- C (Fd-3m), As-vacancy complex, charge +1, spin 1, about D3d symmetry, nucleus: C with 4 C at 1.51 to 1.56 Å, 1.51 Å from the atom with the most spin, mean of 12 alike: DD-PBE0 on HSE06 geometries isotropic ¹³C hyperfine coupling constant -2.44 MHz, dipolar part of the ¹³C hyperfine interaction, (A∥ − A_iso)/2 0.98 MHz, Voronoi spin population of the atom 0.010 electrons
- 4H-SiC (P63mc), defect pair of Cl on the C site and a missing C atom, 4H polytype, charge +2, spin 1/2, on the quasi-cubic site of C and the quasi-cubic site of C, about C1 symmetry, nucleus: C with 4 Si at 1.87 to 1.89 Å, 1.87 Å from the atom with the most spin, mean of 2 alike: DD-PBE0 on HSE06 geometries isotropic ¹³C hyperfine coupling constant 25.5 MHz, dipolar part of the ¹³C hyperfine interaction, (A∥ − A_iso)/2 5.13 MHz, Voronoi spin population of the atom 0.053 electrons